{"compound": "polar orthorhombic ZrO₂ whose cation sites are 6.25% La and 6.25% Sc, with 3.12% of the O sites vacant to compensate", "system": "σ = 0, single SQS configuration, Zr₂₈La₂Sc₂O₆₂", "method": "r²SCAN+rVV10", "remark": "a more distorted form of the stress-free polar phase is lower", "effective coordination number of O": 3.3, "mean bond length of O [Å]": 2.146}
{"compound": "α-aluminum(III) oxide", "system": "calcium–silicon complex (CaAl–SiAl), charge -1, spin 1/2, about C1 symmetry, nucleus: Ca with 6 O at 2.06 to 2.29 Å, part of the defect, 3.1 Å from the atom with the most spin", "method": "PBEsol on HSE06 geometries", "remark": "this charge is never the stable one", "quadrupole coupling eQVzz/h of ⁴³Ca [MHz]": -4.21, "net spin on the atom (in its Voronoi cell) [electrons]": 0.001}
{"compound": "amorphous gallium zinc oxide with an atomic Ga:Zn ratio of 2:1", "system": "H atom (neighbours Ga at 1.60 Å (which has 3 O), Zn at 1.91 Å (3 O); nearest O at 2.66 and 2.72 Å) at an O vacancy holding one H (charge +1; as H on metal; the missing O was bonded to 2 Ga and 2 Zn; nearest metals Ga at 2.2 Å, Zn at 2.4 Å, Ga at 2.4 Å, Zn at 2.6 Å and Ga at 3.5 Å)", "method": "LAK on r²SCAN geometries", "remark": "such values missed their lab check, which had only other elements; a learned potential made the glass", "quadrupole coupling C_Q of ²H [MHz]": 0.072, "field-gradient asymmetry η": 0.26}
{"compound": "step in which adsorbed MoF₆ and adsorbed SiH₃ react to give adsorbed MoF₅ and adsorbed SiH₃F on Si-terminated Mo₅Si₃(110)", "method": "rev-vdW-DF2", "remark": "this method missed its lab check; a lower path, on which other bonds change too, may exist; further bonds break past the saddle", "activation barrier from the separately adsorbed reactants [eV]": 1.61}
{"compound": "Na-for-Hf substitution in amorphous Hf₄₁Si₁₁N₄₈", "system": "avg. over sites", "method": "PBEsol on r²SCAN geometries", "remark": "not checked against measurements; a learned potential made the glass; only 2 sites gave a value; sites were chosen for an easy hop of the host's atom", "barrier to hop into a neighbouring Hf vacancy [eV]": 0.32, "activation energy of the vacancy hop relative to Hf's own (barrier difference less binding) [eV]": -0.95}
{"compound": "surface reaction SiCl₂N(CH₃)₂(a) → N(CH₃)₂(a) + SiCl₂(a) on NiSi(010) terminated by both Ni and Si atoms (cell with b < a < c)", "method": "harmonic transition-state theory on rev-vdW-DF2", "remark": "this method missed its lab check on barriers", "log10 of the forward rate constant in s⁻¹ (200 °C)": 7.9, "log10 of the forward rate constant in s⁻¹ (300 °C)": 8.7, "log10 of the forward rate constant in s⁻¹ (400 °C)": 9.3, "log10 of the backward rate constant in s⁻¹ (300 °C, per site at unit coverages)": 5.3}
{"compound": "cobalt monoaluminide", "space_group": "Pm3̄m, no. 221", "system": "stretched along [221], otherwise unconstrained", "method": "r²SCAN", "remark": "run without spin, though a magnetic state lies lower at the highest stress", "volume change (at 15% tensile strain) [%]": 9.4}
{"compound": "indium monoarsenide", "space_group": "F4̄3m, no. 216", "system": "compressive loading in the [110] direction, uniaxial stress state", "method": "r²SCAN", "remark": "past the first instability in r2SCAN", "lowest phonon frequency (over a small supercell's wavevectors without the translations, negative if imaginary, at 14% compressive strain) [THz]": 0.69, "lowest phonon frequency (over a small supercell's wavevectors without the translations, negative if imaginary, at 16% compressive strain) [THz]": -0.36, "lowest phonon frequency (over a small supercell's wavevectors without the translations, negative if imaginary, at 18% compressive strain) [THz]": -0.79}